Formula & Space group & System & Functional & Electronic density of states near the Fermi level (within about 0.2 eV) [states/eV per atom] \\
\hline
Sc3AsSeS & Imm2 & -0.5% biaxial strain in the (001) plane & HSE06 hybrid DFT & 0.355 \\